Formula & System & Functional & Remark & Result \\
\hline
silicon (111) surface with one Si–H bond per top-layer atom & reaction Si-H* + AlMe2(OiPr) → Si-AlMe(OiPr)* + CH4 (ligand exchange on a hydrogen-ended surface), 1.15 nm² cell & transition-state theory on HSE06-D3(BJ)//r²SCAN+rVV10 with a CCSD(T) cluster correction & not checked against measurements & log10(k/s⁻¹) from the adsorbed state at 100 °C -7.9; log10(k/s⁻¹) from the adsorbed state at 200 °C -3.8; log10(k/s⁻¹) from the adsorbed state at 300 °C -1.1; log10(k/s⁻¹) from the adsorbed state at 400 °C 0.7 \\
otherwise H-passivated Si(001)-2×1 surface & reaction SiH4(g) → SiH3* + H* (dissociative adsorption; SiH3 goes to the Ge atom and H to the Si atom) at the two atoms of one dimer (bare Si and bare Ge), 2.36 nm² cell & transition-state theory on ωB97M-V//r²SCAN+rVV10 & r2SCAN+rVV10 missed its lab check on barriers & log10(k/s⁻¹) from the adsorbed state at 800 °C 10.2; log10(k/s⁻¹) from the adsorbed state at 1000 °C 10.5 \\
hydroxylated α-cristobalite SiO$_{2}$(101) with 4.9 single silanols per nm² & reaction O-Hf(MeCp)2(OMe)* + H2O → O-Hf(MeCp)2(OH)* + MeOH (co-reactant's ligand exchange; following O-H* + Hf(MeCp)2Me(OMe) → O-Hf(MeCp)2(OMe)* + CH4; the grafted Hf is bonded to one O of the surface), 1.63 nm² cell & transition-state theory on rev-vdW-DF2//r²SCAN+rVV10 & r2SCAN+rVV10 missed its lab check on barriers; a higher saddle may lie on the way & log10(k/s⁻¹) from the adsorbed state at 300 °C 0.8; log10(k/s⁻¹) from the adsorbed state at 400 °C 2.4 \\